Q: What does r2SCAN+U give for CaMn4Si5O15 (space group P-1)?
A: The Curie Weiss temperature is -16 K.

Q: What does r2SCAN+U+rVV10 give for Ag2Mn3Br8 (space group R-3m, rhombohedral)?
A: The Curie Weiss temperature is -1.3 K.

Q: What does r2SCAN give for Y8CuZn2 (space group C2/m, monoclinic)?
A: The Curie Weiss temperature is 48 K.

Q: What does r2SCAN give for Ag5Sc2F12 (space group C2/m, monoclinic)?
A: The Curie Weiss temperature is -8.4 K.

Q: What does r2SCAN+rVV10 give for Cs3GdO3 (space group C2/m, monoclinic)?
A: The Curie Weiss temperature is -4.7 K.

Task: estimate the r2SCAN+U result for GeV(BO3)2 (space group R-3).
Answer: Curie Weiss temperature -21 K

Task: estimate the r2SCAN result for AcAlRuO6 (space group P-31c, trigonal).
Answer: Curie Weiss temperature -20 K

Task: estimate the r2SCAN+rVV10 result for C14H28Cu2O20 (space group P-1, triclinic).
Answer: Curie Weiss temperature -2.2 K